First-principles data

tetragonal ordered Ta0.75Nb0.25 in P4/mmm, #123, neutral V_{Ta} (next to 8 Ta), supercell of 32 atoms, under tantalum-rich conditions
functional: PET-OMat-S (machine-learned potential)
defect formation energy: 2.8 eV

hexagonal Hf1 N1 Sn1 Zr1 in P-6m2, #187, neutral V_{N}, vs. pure elements, 32 atoms/cell
functional: DFT-PBEsol
remark: doubtful
defect formation energy: 3.8 eV